DFT results

EuNiIn2 [Cmcm]; r2SCAN; C11: 108 GPa; C12: 46.7 GPa; C13: 58.9 GPa; C22: 64.2 GPa; C23: 40.2 GPa; C33: 103 GPa
Mg3Ni2 [R-3]; r2SCAN; volume per atom: 16.1 Å³ per atom
C11H11NO6 [P-1]; r2SCAN+rVV10; effective electron mass at 11° to the [101] direction: 4.6 mₑ; effective electron mass at 21° to the [1−10] direction: 13 mₑ; effective electron mass at 22° to the [110] direction: 22 mₑ
CaCoSn2 [Cmcm]; r2SCAN; density of states at the Fermi level with spin-orbit coupling: 0.40 per eV per atom